First-principles data

| compound | space group | system | method | remark | result |
|---|---|---|---|---|---|
| Ge1 Pt1 Y1 | P6_3mc | - | DFT-HSE06 | doubtful | bulk modulus 114 GPa |
| Nb1 S3 Se1 Ti1 | Cm | - | MN15-L | - | density of states within about 0.2 eV of the Fermi level 0.402 states/eV per atom |
| Hg1 K2 Se1 | Fm-3m | - | mBEEF | - | energy of formation -0.90 eV/atom |
| Ba1 P2 Zr1 | R-3m | - | DFT-HSE06 | without LO-TO splitting | top optical phonon 316 cm-1 |
| Hg3PtSn8 | Pm-3m | on the lattice of Zn3PtSn8 | DFT-PBEsol | doubtful | density of states within about 0.4 eV of the Fermi level 0.492 states/eV per atom |
| Al2 Ba1 H2 | P-3m1 | - | DFT-PBEsol | - | density 3.647 g/cm³; lattice constant a 4.612 Å; lattice constant c 4.777 Å |
| Br2 Cl1 Cs2 I3 S1 | Fmm2 | - | HISS+SOC | doubtful: it includes the strain energy of another functional's geometry | energy of mixing from Cs2SCl4Br2 and Cs2SI4Br2 in the I4/mmm structure 11.72 meV/atom |
| BaSr2CaS4 | P2/m | - | DD-r²SCANH | - | calculated smallest direct gap 4.097 eV |
| Ba1 Pt1 | R-3m | - | DFT-PBEsol | doubtful | lowest optical phonon at the zone centre (negative if imaginary) 56.68 cm⁻¹; resistivity from phonons at 300 K (in the basal plane) 67.77 μΩ cm; resistivity from phonons at 300 K (along c) 31.82 μΩ cm; electron-phonon coupling constant λ 0.268; electrons' mean free path at 300 K 12.05 nm |
| ZnHgS2 | Pmn21 | - | r²SCAN+D3(BJ)-ATM | - | mean electron mass 0.15 m_e |
| Ge1 I3 Tl1 | R-3 | - | HISS | - | mean electron mass 0.71 m_e |
| Hf5 Sc1 | P-62m | - | DFT-r2SCAN | - | resistivity from phonons at 300 K (in the basal plane) 36.90 μΩ cm; resistivity from phonons at 300 K (along c) 38.60 μΩ cm; electron-phonon coupling constant λ 0.312; electrons' mean free path at 300 K 5.181 nm |